First-principles data

Calculations on substitutional fluorine on the oxygen site in cubic Y2O3 (charge 0, spin 1/2, about C1 symmetry, nucleus: Y with 6 O at 2.24 to 2.37 Å, 3.67 Å from the atom with the most spin) with HSE (remark: hardly checked against measurements for such a metal; this charge is never the stable one; the orbital term is left out, and may be large; the isotropic part lacks core polarization) yield a ⁸⁹Y isotropic hyperfine coupling constant of -21.3 MHz and a ⁸⁹Y dipolar hyperfine coupling constant T (A∥ = A_iso + 2T) of -2.77 MHz.